Simulation summary

* low-density amorphous InGaZnO4 (5.24 g/cm³), O atom (bonded to 3 In; 3.61 Å from the defect) at interstitial H (charge -1; as a hydroxyl; nearest metals Zn at 2.4 Å, In at 2.7 Å, Zn at 2.8 Å, In at 2.9 Å and In at 2.9 Å): HSE06 on r2SCAN geometries (remark: such values missed their lab check; a learned potential made the glass; it may ionize in a larger cell; metals trap two of the electrons, and in HSE06 such forms are almost never as stable as charge +1) quadrupole coupling C_Q of ¹⁷O 6.63 MHz